DFT results

crystal	system	functional	result
germanium	interstitial chlorine atom	DD-RSH-CAM	d$_{NN}$(Cl–Ge) at q = +1 2.24 angstrom
argutite (germanium(IV) oxide)	chlorine replacing oxygen	HSE06 hybrid DFT	d$_{NN}$(Cl–Ge) at q = +1 2.18 angstrom; distance of the Cl atom from the lattice site, charge +1 0.09 angstrom